Calculated properties

(0 0 1)-oriented Y₄N₂Te₃ surface (P2₁/c, monoclinic), outermost layer Te, subsurface 2 Te, from the bulk band edges by r2SCAN+rVV10 => conduction band minimum below the vacuum level 3.49 eV
LaInO3 (P63cm), (11-20) surface, ending in InO2 over La2O2, from the bulk band edges by hybrid DFT (HSE06) => conduction band minimum below the vacuum level 2.88 eV
(011̄1)-oriented hexagonal perovskite Nb₄Ba₅O₁₅ surface, outermost layer Ba, subsurface O, from the bulk band edges by hybrid DFT (HSE06) => conduction band minimum below the vacuum level 1.42 eV
Bi2(CO3)3 (I213), (110) surface, ending in half a plane of CO over O, from the bulk band edges by DFT (r2SCAN) => conduction band minimum below the vacuum level 2.73 eV
(1 1 1)-oriented MgY₂Se₄ spinel surface, outermost layer a half layer of Y, subsurface Mg, from the bulk band edges by r2SCAN+rVV10 => conduction band minimum below the vacuum level 3.43 eV
(2 1 0)-oriented Zn₃CdTe₄ surface (P4̄3m, cubic), outermost layer a half layer of CdZn, subsurface Te, from the bulk band edges by hybrid DFT (HSE06) => conduction band minimum below the vacuum level 3.62 eV
(011̄5)-oriented SnCr₂ZnO₆ surface (R3, rhombohedral), outermost layer O, subsurface O and CrSn, from the bulk band edges by r2SCAN+U => conduction band minimum below the vacuum level 3.73 eV
(0 0 1)-oriented ZrHf₇O₁₆ surface (P1, triclinic), outermost layer 2 O, subsurface 2 O, 2 Hf, 2 Hf, 2 O, 2 O, 2 O, 2 O and HfZr, from the bulk band edges by DFT (r2SCAN) => conduction band minimum below the vacuum level 3.26 eV
(1 0 0)-oriented Ga₈As₇P surface (F4̄3m, cubic), outermost layer a half layer of Ga, subsurface 4 As, from the bulk band edges by DFT (r2SCAN) => conduction band minimum below the vacuum level 3.69 eV
(1 0 1)-oriented C₆H₃Li₂N₃O₇ surface (P2₁, monoclinic), outermost layer O, subsurface Li and OH, from the bulk band edges by hybrid DFT (HSE06) => conduction band minimum below the vacuum level 3.64 eV
(0 0 1)-oriented YbCs₂Cl₄ surface (I4/mmm, tetragonal), outermost layer Cl, subsurface Cs, from the bulk band edges by r2SCAN+rVV10 (remark: The ionisation energy lies outside the usual range, so it may be wrong) => conduction band minimum below the vacuum level 0.88 eV
(1 0 0)-oriented α-NbO₂ surface (I4₁/a, tetragonal), outermost layer O, subsurface O and Nb, from the bulk band edges by DFT (r2SCAN) => conduction band minimum below the vacuum level 3.73 eV
La3Ga5SnO14 (P321), (10-10) surface, ending in O over GaO, from the bulk band edges by hybrid DFT (HSE06) => conduction band minimum below the vacuum level 2.57 eV
(1 1 1)-oriented Y₂CaTe₂Se₂ surface (P2/m, monoclinic), outermost layer Se, subsurface CaY₂Te₂, from the bulk band edges by hybrid DFT (HSE06) => conduction band minimum below the vacuum level 3.67 eV
(1 1 0)-oriented Cu₂YO₄ surface (I4₁/a, tetragonal), outermost layer O, subsurface 2 Cu, from the bulk band edges by DFT (r2SCAN) => conduction band minimum below the vacuum level 5.31 eV
(011̄2)-oriented InScO₃ surface (R3̄, rhombohedral), outermost layer 2 O, subsurface ScIn, from the bulk band edges by hybrid DFT (HSE06) => conduction band minimum below the vacuum level 2.01 eV
SnIrS (P21/c), (100) surface, ending in S over Ir, from the bulk band edges by DFT (r2SCAN) => conduction band minimum below the vacuum level 4.64 eV
(1 0 1̄)-oriented SnCaSr₂Te₄ surface (P2/m, monoclinic), outermost layer SrCaTe₂, subsurface SrSnTe₂, from the bulk band edges by hybrid DFT (HSE06) => conduction band minimum below the vacuum level 2.14 eV
(101̄0)-oriented HP-Bi₂O₃ surface, outermost layer O, subsurface O and BiO, from the bulk band edges by DFT (r2SCAN) => conduction band minimum below the vacuum level 3.06 eV
(213̄0)-oriented BaBAsO₅ surface (P3₁21, trigonal), outermost layer O (out of BO₂), subsurface O (out of BO₂), BaAsO (out of Ba₂BAs₂O), O, O, BaAs (out of BaAsO), BO (out of BO₂), O, O, O, 2 O, BO₂, BaBAsO (out of Ba₂BAs₂O), O, O, BaAs (out of BaAsO) and BO₂, from the bulk band edges by DFT (r2SCAN) => conduction band minimum below the vacuum level 2.69 eV
Na2TeO3 (P21/c), (001) surface, ending in O (out of NaO2) over Te (out of TeO), O (out of TeO), NaO (out of NaO2), Na, Na, NaO2, TeO, TeO, NaO2 and Na, from the bulk band edges by hybrid DFT (HSE06) => conduction band minimum below the vacuum level 1.70 eV
ScTaO4 (Pnc2), (010) surface, ending in O over O and ScTa, from the bulk band edges by hybrid DFT (HSE06) => conduction band minimum below the vacuum level 3.68 eV
wollastonite (CaSiO3) (P-1), (001) surface, ending in O over Ca and SiO, from the bulk band edges by hybrid DFT (HSE06) => conduction band minimum below the vacuum level 0.64 eV
Ba5CrN5 (C2/m), (11-1) surface, ending in N over 2 Ba, from the bulk band edges by r2SCAN+rVV10 => conduction band minimum below the vacuum level 2.43 eV
(1 0 0)-oriented GaNH₃F₃ surface (Aem2, orthorhombic), outermost layer a half layer of F, subsurface H₂F, from the bulk band edges by hybrid DFT (HSE06) => conduction band minimum below the vacuum level 2.88 eV
(112̄0)-oriented TiSrSi₃O₉ surface (P6̄c2, hexagonal), outermost layer O, subsurface a half layer of Si₂O₆, Si and 2 O, from the bulk band edges by hybrid DFT (HSE06) => conduction band minimum below the vacuum level 5.59 eV
(1 0 1̄)-oriented PSe surface (P2₁/c, monoclinic), outermost layer Se, subsurface P, from the bulk band edges by hybrid DFT (HSE06) => conduction band minimum below the vacuum level 3.18 eV
(1 1 0)-oriented MoAl₂O₆ surface (P4₂/mnm, tetragonal), outermost layer O (out of 3 O), subsurface 2 O (out of 3 O) and Al₄Mo₂O₆, from the bulk band edges by hybrid DFT (HSE06) => conduction band minimum below the vacuum level 6.26 eV
RbNiBr3 (P63/mmc), (11-20) surface, ending in Br over RbNiBr, from the bulk band edges by r2SCAN+U+rVV10 => conduction band minimum below the vacuum level 4.09 eV
(0 0 1)-oriented La₃ONSe₂ surface (C2/m, monoclinic), outermost layer Se, subsurface La, from the bulk band edges by hybrid DFT (HSE06) => conduction band minimum below the vacuum level 3.20 eV
(1 1 1)-oriented mawsonite SnFe₂Cu₆S₈ surface, outermost layer Cu₄FeS₄, subsurface Cu₂FeSnS₄, from the bulk band edges by hybrid DFT (HSE06) => conduction band minimum below the vacuum level 4.92 eV
(1 0 0)-oriented Cd₃MgTe₄ surface (P4̄3m, cubic), outermost layer a half layer of Cd, subsurface 2 Te, from the bulk band edges by r2SCAN+rVV10 => conduction band minimum below the vacuum level 3.92 eV